Computed values

compound & space group & case & functional & remark & result \\
\hline
HfB2 & P6/mmm & interstitial Sn & optB86b-vdW on r2SCAN geometries & not checked against measurements; may not be converged with the cell's size; it pushes an atom of B off its site & E$_{sol}$(Sn) vs. bulk Sn 13.47 eV \\
O absorbed interstitially just under the (10$\bar{1}$1) surface of Ru & - & the most weakly bound atom of an adsorbed layer of 4.5 O atoms/nm² (3 per cell), with the others left on the surface, most stable site 2.15 to 4.3 Å deep & BEEF-vdW on rescaled rev-vdW-DF2 geometries & the same calculation in rev-vdW-DF2 missed its lab check on pure metals & energy relative to the adsorbed state O* 3.82 eV \\
an As dangling bond (backed by two Ga and one As) near the interface of Al2O3 on As-terminated GaAs(001) & - & 1.6 Å into the GaAs from interface 2, the lower As-terminated (001) face of GaAs against Al2O3, total charge +1, reaction: As-H + H in a bond of the channel → bare As + H2 & DFT (r2SCAN) & one path at one site in one model; a route with other bond changes is lower; the bonds that change differ from those named; an end point may not be fully relaxed; the path dips below its end; only H's modes are counted, with one too many at the saddle; not checked against measurements & ZPE correction to the forward barrier (H) -0.083 eV; ZPE(TS) − ZPE(initial state), D isotope -0.059 eV; ΔZPE‡_rev (H) -0.040 eV; zero-point shift of the backward barrier, ²H -0.028 eV; reaction-energy shift from zero-point motion for ¹H -0.044 eV; difference in zero-point energy between products and reactants, with deuterium -0.031 eV \\
tetragonal SrTiO$_3$(001) with SrO termination, initially bare, after exchange of 7.4 O/nm², each for 2 F & - & 1.21 nm² cell & r2SCAN+rVV10 & a rebuilt layer, which a real surface needn't reach; from a provisional projection & F-Sr ICOHP (avg.), added F attached to 3 Sr -0.92 eV; mean BO(F–Sr) by ICOBI, added F bonded to 3 Sr 0.10 \\
low quartz (SiO$_2$) & - & arsenic substituting for silicon next to gallium substituting for silicon (As$_\text{Si}$–Ga$_\text{Si}$), charge -1, spin 1/2, about C1 symmetry, nucleus: O with 1 As at 1.69 Å and 1 Ga at 1.82 Å, 1.69 Å from the atom with the most spin & DD-PBE0 on HSE06 geometries & this charge is never the stable one & ¹⁷O Fermi contact term -34.6 MHz; ¹⁷O anisotropic hfi parameter (A∥ − a)/2 -6.39 MHz; quadrupolar coupling constant χ of oxygen-17 -8.61 MHz; atomic spin population (Voronoi partitioning) 0.030 electrons \\
unsupported (011) nanosheet comprising 8 cationic layers of orthorhombic Pca21-Hf$_{0.5}$Zr$_{0.5}$O$_2$ & - & polar axis c, Hf and Zr in alternate planes, with 2 × (OH⁻ added on the positive face and H⁺ added on the negative face) per 37 Å² cell & r2SCAN+rVV10 & not checked against measurements; the bare film is only metastable; it may have no barrier to the lower form; sensitive to the arrangement of H; only metastable & ionisation potential shift relative to the clean slab (measured from the bulk valence band maximum, averaged over the two faces) -0.57 eV \\
amorphous In-Ga-O with In:Ga = 1:2 & - & Ga atom (with a share of the trapped electrons; neighbours O at 1.89, 1.95 and 2.01 Å; nearest metal In at 2.78 Å; 1.53 Å from the defect) at an O vacancy (charge 0; the missing O was bonded to 3 Ga; nearest metals Ga at 1.5 Å, In at 2.2 Å, Ga at 2.8 Å, Ga at 2.9 Å and Ga at 3.4 Å) & r2SCAN ΔSCF & not checked against measurements; a learned potential made the glass & Ga 2p XPS binding energy shift vs. the mean over Ga atoms in the defect-free film -0.66 eV \\
Ir(CH$_2$CHCH$_2$)(CO)$_3$(ads) → Ir(CH$_2$CHCH)(CO)$_3$(ads) + H(ads) on Ir(111) at a NH precoverage of 5.6 nm⁻² & - & 1.61 nm² cell & harmonic transition-state theory on r2SCAN+rVV10//rev-vdW-DF2 & the same calculation in rev-vdW-DF2 missed its lab check on clean surfaces' barriers; the layer has a lower arrangement that the search missed; the barrier may be far too high, as the path may not begin at the reactant's lowest pose; the layer rearranges into a higher form than its reference, and a lower one may exist; the search may have missed a lower arrangement of the layer; may be too fast, as any rise to the separated fragments isn't counted & log10 of the reactive sticking probability at 300 °C, assuming no blocking by the layer 0.0 \\
amorphous In-Ga-Zn oxide (In:Ga:Zn = 3:2:1) & - & O atom (neighbours Ga at 1.85 Å (which has 4 O), Ga at 2.00 Å (4 O), In at 2.21 Å (6 O), In at 2.32 Å (5 O); 3.21 Å from the defect) at interstitial H (charge -1; as H on metal; nearest metals In at 1.8 Å, In at 1.9 Å, Ga at 2.9 Å, Ga at 3.0 Å and Ga at 3.1 Å) & LAK on r2SCAN geometries & such values missed their lab check; a learned potential made the glass; usually not the lowest form at this charge; includes a lasting rearrangement of the glass & electric quadrupole coupling constant C_Q of the O-17 nucleus -2.38 MHz; η$_Q$ 0.39 \\
bixbyite In2O3 & Ia-3 & As on O's site, net spin 1 μB at charge +4 and 0 μB at charge +3 & DD-r2SCAN & it has rearranged away from the named sites; one charge is never the lowest (negative U) & mass-weighted atomic displacement between the relaxed +4 and +3 charge states 4.82 amu^½ Å; largest atomic displacement between the +4 and +3 charge states 0.33 Å \\
Si(111), with one Cl on each top Si atom & - & surface Si atom (bonded to 3 Si, and to O of the adsorbate; 2.8 Å below the adsorbate-free surface's top heavy atom) beside reacted H2O2 (split into H2O (with no bond to the surface) and O (on Si)), coverage 0.87 per nm² & HSE06 ΔSCF on r2SCAN+rVV10 geometries & other products may be lower & E$_B$(Si 2p3/2) (adsorbate-free surface E$_{vac}$ = 0, calibrated to one experimental line) 105.66 eV; ΔBE(Si 2p3/2) vs. the substrate peak 0.44 eV \\
amorphous In-Ga oxide (In:Ga = 1:5) & - & Ga atom (bonded to 5 O at 1.85 to 2.12 Å), defect-free, quenched sample 3 & HSE06 on r2SCAN geometries & such values missed their lab check; a learned potential made the glass; the sign means little, as η is near 1 & ⁷¹Ga quadrupole coupling constant (C_Q) 16.9 MHz \\
Ni$_2$Si & No. 62 & zirconium substituting for silicon (Zr$_\text{Si}$) & DFT (r2SCAN) & not checked against measurements & defect formation energy of dissolved Zr, chemical potentials fixed by bulk Zr and bulk Si 1.30 eV \\
TaSi$_2$ & No. 180 & free-standing 1.18 nm diameter [2-1-10] nanowire, 36 atoms per repeat, as Ta12Si24, 300 K, current along the wire, by projection on atomic spheres & DFT (r2SCAN) & partly reconstructed from the ideal cut; magnetic here, unlike the bulk, perhaps spuriously & fraction of the ballistic conductance carried by undercoordinated atoms 82.0 % \\
SiO$_2$ on (001) silicon (model 3) & - & Si atom (bonded to 1 S at 2.15 Å and 3 Si at 2.30 to 2.36 Å; bonded to the added S; 0.9 Å into the Si from the interface) at a Si dangling bond (backed by three Si, a centre of the Pb family) with added SH (charge 0; 0.3 Å into the amorphous SiO2 from the interface) in a stack & PBEsol ΔSCF on HSE06 geometries & atoms' shifts narrowly missed their lab check; one small model of the interface; the frozen core made Si's shifts 12% too large in test molecules & ΔBE (Si 2p, same atom, with defect minus without) 0.31 eV; initial-state part of the defect-induced Si 2p BE shift (same atom, with vs. without the defect) 0.38 eV; screening part of the defect-induced Si 2p core-level shift (same atom, with vs. without the defect) -0.07 eV \\
amorphous In-Ga-O with In:Ga = 2:1 & - & In atom (neighbours O at 2.07, 2.11, 2.15, 2.15 and 2.16 Å; nearest metal Ga at 3.03 Å; 2.21 Å from the defect) at an O vacancy (charge +2; the missing O was bonded to 4 In; nearest metals In at 2.2 Å, In at 2.4 Å, In at 2.6 Å, In at 2.7 Å and In at 3.5 Å) & HSE06 ΔSCF on r2SCAN geometries & not checked against measurements; a learned potential made the glass; without the cell's charged background, about 0.2 eV higher per unit of positive charge & In 3d XPS binding energy shift vs. the mean over In atoms in the defect-free film 0.19 eV \\